First-principles data

Within r2SCAN meta-GGA, tetragonal Sr2Ag2NiO2Se2 (space group I4/mmm) is found to have a shear modulus of 41 GPa and a Young's modulus of 104 GPa.
Within r2SCAN meta-GGA, cubic Mg3NiO4 (space group Pm-3m) is found to have a lowest optical vibration at Γ of 225 cm⁻¹.
Within r2SCAN meta-GGA, the (1 0 -1) face of monoclinic MoGeAs (space group C2/m) is found to have a surface energy of 1.2 J/m².
rhombohedral Sr6ScGa(BO3)6 (space group R-3) was studied in harmonic phonons in HSE06 (as a correction to r²SCAN's), where its mean phonon frequency by HSE06 equals 481 cm⁻¹, its zero-point energy by HSE06 equals 89.4 meV per atom, its lowest phonon among the waves that double the cell (negative if imaginary) by HSE06 equals 67 cm⁻¹, its top of the phonon spectrum by HSE06 equals 1381 cm⁻¹, its root-mean-square displacement of Sr along one axis at 0 K by HSE06 equals 0.0404 Å and its mean force constant of Sr by HSE06 equals 113.6 N/m.
Tc2Al (space group I4/mmm) was studied in r2SCAN meta-GGA, where its volume equals 14 Å³ per atom.
Within HSE06 hybrid DFT, Al2O3 (space group Pna21) is found to have a calculated band gap of 7.0 eV. In experiments on Al2O3 (phase not stated), the band gap is 9.2 eV.
orthorhombic Cu2PSe3 (space group Imm2) was studied in r2SCAN meta-GGA, where its shear modulus equals 27 GPa and its Young's modulus equals 71 GPa.
orthorhombic silicon monotelluride (space group Cmc2_1) (scheme: MBD-FI, parts: layers) was studied in HSE06 without dispersion (on r²SCAN+rVV10's structures), where its exfoliation energy in HSE06 without a dispersion term equals 0.7 meV/Å².
orthorhombic Sc7Pd2Te2 (space group Imm2) was studied in r2SCAN meta-GGA (remark: the magnetic order is undecided), where its net magnetic moment equals 0.1 μB per atom.
Within r²SCAN+rVV10, cubic PtSbTe (space group P2_13) is found to have a volume of 24 Å³ per atom.
Within rev-vdW-DF2, Bi8S3 (space group R-3m) is found to have a formation energy of -0.2 eV per atom.
Within HSE06 hybrid DFT, orthorhombic ordered Mg0.5Zn0.5O (space group Pna2_1) is found to have a calculated band gap of 3.9 eV. In the lab, Mg0.5Zn0.5O (alloy) shows a band gap of 4.5 eV (film, metastable solid solution).
Within HSE06 hybrid DFT, Mg6TiO8 (space group Fm-3m) (temperature: 300) is found to have a lattice thermal conductivity in its best direction at 300 K by the Boltzmann equation in HSE06 of 11.57 W/(m K), a mean lattice thermal conductivity with one isotope of each element at 300 K by the Boltzmann equation in HSE06 of 11.82 W/(m K), a share of the heat-carrying phonons' scattering that is by four-phonon collisions at 300 K by the Boltzmann equation in HSE06 of 4.4 %, a free path beyond which half of the heat is carried at 300 K by the Boltzmann equation in HSE06 of 40.8 nm, a lattice thermal conductivity along a at 300 K by the Boltzmann equation in HSE06 of 11.57 W/(m K) and a lattice thermal conductivity along b at 300 K by the Boltzmann equation in HSE06 of 11.57 W/(m K).
hexagonal AuSi (space group P6_3/mmc) was studied in r2SCAN meta-GGA, where its shear modulus equals 21 GPa and its Young's modulus equals 60 GPa.
Within G0W0 with spin-orbit coupling, tetragonal Ga4SnSb2Te (space group I-4) is found to have a calculated band gap of 0.3 eV.
orthorhombic CuHg2AlTe4 (space group Pmn2_1) was studied in HSE06 hybrid DFT, where its lattice thermal conductivity in its best direction at 300 K by the Boltzmann equation in HSE06 equals 1.68 W/(m K).
trigonal BaInSn (space group P3m1) (spin-orbit: if heavy) was studied in the Boltzmann equation for a metal (r²SCAN, scaled by Ziman's formula, with PBEsol's spin-orbit correction), where its phonon-limited resistivity at 77 K by Ziman's formula in r2SCAN, with any correction for spin-orbit coupling equals 22.80 μΩ cm.
monoclinic sodium oxalate (space group P2_1/c) was studied in Boltzmann equation in r²SCAN, where its share of the lattice thermal conductivity that is tunnelling between modes at 300 K by the Boltzmann equation in r2SCAN equals 23.06 %, its ratio of the best direction's lattice thermal conductivity to the worst's at 300 K by the Boltzmann equation in r2SCAN equals 1.28, its lattice thermal conductivity in its worst direction at 300 K by the Boltzmann equation in r2SCAN equals 1.51 W/(m K), its mean width of the phonons, as a share of their frequency, at 300 K by the Boltzmann equation in r2SCAN equals 7.13 % and its mean lattice thermal conductivity in r2SCAN at 300 K equals 1.7 W/(m K).
triclinic MgMnB2O5 (space group P-1) was studied in r²SCAN+U, where its largest atomic moment equals 4.14 μB, its magnetisation equals 0.00 T and its lead of parallel spins over the best other order equals -14 meV per magnetic atom.
Within HSE06 hybrid DFT, orthorhombic CN (space group Pnnm) is found to have a calculated least direct gap of 6.13 eV, a density of 3.56 g/cm³ and an energy above competing phases of 388 meV/atom.
triclinic ZnN2H4Te (space group P1) (treated as non-magnetic) was studied in r²SCAN+D4, where its density equals 3.63 g/cm³.
Within r2SCAN meta-GGA, tetragonal Mg2Ag6In (space group P4_2/mnm) is found to have a density of 8.30 g/cm³, an energy above competing phases of 8 meV/atom, a cohesive energy of 2.68 eV/atom and a states at Fermi level of 0.28 per eV per atom.
orthorhombic CaY2Ge4O12 (space group Cmme) was studied in r²SCAN with the gap of HSE06, with independent particles, where its highest principal long-wave refractive index equals 1.78 and its energy of the single oscillator that stands for its dispersion equals 11.3 eV.
hexagonal CaHf3N4 (space group P6_3/mmc) was studied in r2SCAN meta-GGA, where its root-mean-square Fermi velocity equals 7.02 10⁵ m/s, its plasma frequency along a equals 5.02 eV, its plasma frequency along b equals 5.02 eV and its plasma frequency along c equals 3.77 eV.